Calculated properties

Sn-doped GaN (P63mc, 2.78% of N sites substituted, 1.2×10²¹ cm⁻³), periodically doped with neutral impurities, r2SCAN cell parameters from before doping, excluding SOC
functional: HSE06 on r2SCAN geometries
remark: not checked against measurements
theoretical mean energy of the third-lowest minority-spin impurity band in the gap (above the valence band edge): 2.54 eV
theoretical bottom of the third-lowest minority-spin impurity band in the gap (above the valence band edge): 2.48 eV
theoretical top of the third-lowest minority-spin impurity band in the gap (above the valence band edge): 2.71 eV
filling of the third-lowest minority-spin impurity band in the gap: 25 %
share on Sn of the third-lowest minority-spin impurity band in the gap: 35 %
share on Sn's neighbors of the third-lowest minority-spin impurity band in the gap: 24 %